Calculations on CaF<sub>8</sub>Li<sub>2</sub>Lu (space group I-4, No. 82) with r2SCAN meta-GGA yield a local magnetic moment on Lu of 0.13 Bohr magnetons. With r2SCAN+U, we obtain for Fe<sub>2</sub>O<sub>12</sub>P<sub>3</sub> (space group R-3c, No. 167) a local magnetic moment on Fe of 4.07 Bohr magnetons. Calculations on CaCdF<sub>6</sub>Fe (space group P4<sub>2</sub>nm, No. 102) with r2SCAN+U yield a local magnetic moment on Fe of 3.48 Bohr magnetons. Calculations on Ce<sub>2</sub>N<sub>5</sub>TaTi (space group Cmc2<sub>1</sub>, No. 36) with r2SCAN meta-GGA yield a local magnetic moment on Ti of 0.05 Bohr magnetons and a local magnetic moment on Ta of 0.03 Bohr magnetons. Calculations on SbY<sub>4</sub>Zn (space group F-43m, No. 216) with r2SCAN meta-GGA yield a local magnetic moment on Sb of -0.04 Bohr magnetons. Calculations on Fe<sub>3</sub>NZr<sub>3</sub> (space group Fd-3m, No. 227) with r2SCAN meta-GGA yield a local magnetic moment on Zr of -0.23 Bohr magnetons. With r2SCAN meta-GGA, we obtain for Co<sub>2</sub>NiY<sub>3</sub> (space group P4/mmm, No. 123) a local magnetic moment on Co of 1.39 Bohr magnetons and a local magnetic moment on Ni of 0.13 Bohr magnetons. Calculations on Rb3Ag2MnBr8 (space group P-3m1) with r2SCAN+U+rVV10 yield a local magnetic moment on Ag of -0.09 Bohr magnetons and a local magnetic moment on Mn of 4.29 Bohr magnetons.